HSE06@PBE run on monoclinic MgCd2HgTe4 (#6), [010] axis strained uniaxially by -0.75% finished: computed lowest direct bandgap = 1.411 eV